Calculated properties

compound; case; functional; result
decomposition of surface-bound CH3CH2OH to surface-bound CH2CH2OH and hydrogen adatom on Ru(0001); -; rev-vdW-DF2; "breaking C-H bond distance at the TS 1.52 Å; transition-state imaginary-mode wavenumber with immobile slab atoms, sign dropped 966 cm^-1; net Bader charge of the adsorbate at the transition state -0.13 e; zero-point energy contribution to the forward activation barrier -0.15 eV"
CH2NH(ad) → CHNH(ad) + H(ad) on β-Mo2N(001) (Mo/N-terminated); -; rev-vdW-DF2; "breaking C-H bond distance at the TS 1.75 Å; transition-state imaginary-mode wavenumber with immobile slab atoms, sign dropped 639 cm^-1; net Bader charge of the adsorbate at the transition state -1.01 e; zero-point energy contribution to the forward activation barrier -0.10 eV"
the reaction CHCHCHC* → CHCHCC* + H* on Si-terminated CoSi2(111); -; rev-vdW-DF2; "breaking C-H bond distance at the TS 1.58 Å; transition-state imaginary-mode wavenumber with immobile slab atoms, sign dropped 961 cm^-1; net Bader charge of the adsorbate at the transition state -1.99 e; zero-point energy contribution to the forward activation barrier -0.18 eV"
surface reaction CH3CH2CHC_ads → CH3CHCHC_ads + H_ads on CoSi(100), Co/Si termination; -; rev-vdW-DF2; "breaking C-H bond distance at the TS 1.54 Å; transition-state imaginary-mode wavenumber with immobile slab atoms, sign dropped 720 cm^-1; net Bader charge of the adsorbate at the transition state -1.58 e; zero-point energy contribution to the forward activation barrier -0.14 eV"
reaction Mo((CH3)3CN)2(N(CH3)2)2* + O* → Mo(CH3C(CH2)(CH3)N)((CH3)3CN)(N(CH3)2)2* + OH* on Mo(110) precovered with 9.1 O per nm²; supercell area of 1.75 nm²; rev-vdW-DF2; "breaking C-H bond distance at the TS 1.46 Å; length of the forming H-O bond in the transition state 1.22 Å; transition-state imaginary-mode wavenumber with immobile slab atoms, sign dropped 1312 cm^-1; net Bader charge of the adsorbate at the transition state -1.64 e; zero-point energy contribution to the forward activation barrier -0.14 eV"
the reaction CH3C* + O* → CH2C* + OH* on Ni(111); -; rev-vdW-DF2; "breaking C-H bond distance at the TS 1.47 Å; length of the forming H-O bond in the transition state 1.20 Å; transition-state imaginary-mode wavenumber with immobile slab atoms, sign dropped 1470 cm^-1; net Bader charge of the adsorbate at the transition state -1.00 e; zero-point energy contribution to the forward activation barrier -0.17 eV"
dissociation of adsorbed CH3CH2CH2 into CH3CHCH2* and H* on Si-terminated Mo3Si(110); -; rev-vdW-DF2; "breaking C-H bond distance at the TS 1.71 Å; transition-state imaginary-mode wavenumber with immobile slab atoms, sign dropped 884 cm^-1; net Bader charge of the adsorbate at the transition state -0.91 e; zero-point energy contribution to the forward activation barrier -0.17 eV"
cyclo[CH2CH2CH2CH2CH2]_ads → cyclo[CH2CH2CH2CH2CH]_ads + H_ads at the cobalt (0001) surface; -; rev-vdW-DF2; "breaking C-H bond distance at the TS 1.64 Å; transition-state imaginary-mode wavenumber with immobile slab atoms, sign dropped 851 cm^-1; net Bader charge of the adsorbate at the transition state -0.21 e; zero-point energy contribution to the forward activation barrier -0.15 eV"
reaction Ir(CH2CHCH2)2* + O* → Ir(CH2CHCH2)(CH2CHCH)* + OH* on the Ir(211) surface; -; rev-vdW-DF2; "breaking C-H bond distance at the TS 1.29 Å; length of the forming H-O bond in the transition state 1.30 Å; transition-state imaginary-mode wavenumber with immobile slab atoms, sign dropped 1283 cm^-1; net Bader charge of the adsorbate at the transition state -0.70 e; zero-point energy contribution to the forward activation barrier -0.11 eV"
CH3CH(C)CH3_ad → CH3C(C)CH3_ad + H_ad on Al-terminated γ-TiAl (110); -; rev-vdW-DF2; "breaking C-H bond distance at the TS 1.97 Å; transition-state imaginary-mode wavenumber with immobile slab atoms, sign dropped 467 cm^-1; net Bader charge of the adsorbate at the transition state -2.12 e; zero-point energy contribution to the forward activation barrier -0.17 eV"
cyclo[CCH2CH2CHCHCH2CHCH]_ads → cyclo[CCCH2CH2CHCHCH2CH]_ads + H_ads at the rhodium (211) surface; -; rev-vdW-DF2; "breaking C-H bond distance at the TS 1.49 Å; transition-state imaginary-mode wavenumber with immobile slab atoms, sign dropped 922 cm^-1; net Bader charge of the adsorbate at the transition state -0.34 e; zero-point energy contribution to the forward activation barrier -0.18 eV"
dissociation of adsorbed CH3CHC into adsorbed CH2CHC and an adsorbed H atom on Si-terminated IrSi(011) (axes b < a < c); -; rev-vdW-DF2; "breaking C-H bond distance at the TS 1.68 Å; transition-state imaginary-mode wavenumber with immobile slab atoms, sign dropped 594 cm^-1; net Bader charge of the adsorbate at the transition state -0.57 e; zero-point energy contribution to the forward activation barrier -0.13 eV"